DFT results

Within r²SCAN, the Bi_Cu defect in Cu2ZnSnS4 (I-42m, No. 121) (substituted fraction x = 1/10) is found to have a substitution energy of 3.16 eV.

LaAlGe2 (P-3m1) was studied in SevenNet-0 (machine-learned potential), where its bulk modulus equals 61 GPa.

Ru2Ni5Ge2Si2 (P3m1, No. 156) was studied in TPSS, where its density of states within about 0.4 eV of the Fermi level equals 0.581 states/eV per atom.

K4Si2AsP3 (Cm, No. 8) was studied in PBEsol, where its longitudinal speed of sound in a polycrystal equals 4.282 km/s, its transverse speed of sound in a polycrystal equals 2.338 km/s and its elastic Debye temperature equals 258.4 K.